Computed values

When the nitrogen dangling bond with two N–Si back bonds near the interface between SiO$_{2}$ and Si$_{3}$N$_{4}$ (at a depth of 6.0 Å in amorphous Si$_{3}$N$_{4}$ from interface 2) is calculated with HSE06 (remark: one site in one model; this method missed its lab check), the Franck–Condon (vertical) transition level from charge 0 to -1, above E$_{v}$ of a-Si$_{3}$N$_{4}$ is 2.37 eV, the E(q = -1, geometry of q = 0) − E(q = -1, relaxed geometry) is 1.00 eV, the Franck–Condon (vertical) transition level from charge -1 to 0, above E$_{v}$ of a-Si$_{3}$N$_{4}$ is 0.44 eV, the E(q = 0, geometry of q = -1) − E(q = 0, relaxed geometry) is 0.92 eV and the ΔQ between the relaxed geometries of charge states 0 and -1 is 1.7 amu^½ Å.